Computed values

With DFT (r2SCAN), we obtain for Mn<sub>2</sub>NiGe (#119) a noncollinear stabilization energy relative to the most stable collinear configuration of 38.9 meV per magnetic atom, a noncollinear stabilization energy with the crystal structure held fixed of 36.4 meV per magnetic atom, an E(lowest coplanar or collinear) − E(noncoplanar) of 0.0 meV per magnetic atom, an energy gain of the lowest magnetic state found (collinear or noncollinear) over the trial's own order of 38.9 meV per magnetic atom, a relative spin angle θ for the closest neighbors that are not collinear of 135 deg and a net moment per magnetic atom from an unconstrained noncollinear calculation of 0.00 μB.

With DFT (r2SCAN), we obtain for Y<sub>7</sub>Mg<sub>2</sub>H<sub>10</sub> (#139) a ΔE<sub>f</sub> of -0.64 eV per atom.

Calculations on Na<sub>5</sub>BO<sub>4</sub> (#23) with DFT (r2SCAN) yield a V/N of 12.1 Å3/atom.

With PBEsol+DMFT at 600 K with a fixed double counting, paramagnetic, we obtain for Ti<sub>2</sub>Mn<sub>2</sub>CoSn (#164) (double counting: fixed, bands: pbesol, kelvin: 600) a DMFT gap in the paramagnetic phase of 0.0 eV, a ratio of the DMFT effective mass to the band mass of 1.83, a γ per formula unit (DMFT) of 39.5 mJ/(mol K²), a largest long-lived local moment along one axis in paramagnetic DMFT of 0.95 μB and a largest DMFT instantaneous on-site magnetic moment (z component) of 2.19 μB.